DFT results

Fe2Ti3SbP6O24 (P1, no. 1) was studied in r2SCAN+U, where its energy above the ground-state hull equals 53 meV/atom, its density equals 3.51 g/cm3 and its formation energy per atom including spin-orbit coupling equals -2.518 eV atom⁻¹. Within r2SCAN meta-GGA, AuPd3La2Ge4 (P-4m2, no. 115) is found to have an electric field gradient (EFG) Vzz at lanthanum nuclei of 2.65 ×10²¹ V/m², an asymmetry parameter of the electric field gradient at La of 0.30, a magnitude of CQ(La) of 13.2 MHz and a highest ν_NQR(La) of 2.80 MHz. Within r2SCAN meta-GGA, V4C2AsS (P-6m2, no. 187) is found to have a dip position in the reflection spectrum of 410 nm and a reflectance R(λ_dip) of 38 %. Within r2SCAN meta-GGA, monoclinic MoY2O6 is found to have a stiffness matrix element C44 of 53.2 GPa, a stiffness matrix element C55 of 66.9 GPa, a stiffness matrix element C66 of 38.6 GPa, a stiffness matrix element C15 of 21.4 GPa, a stiffness matrix element C25 of 3.6 GPa and a stiffness matrix element C35 of 7.0 GPa.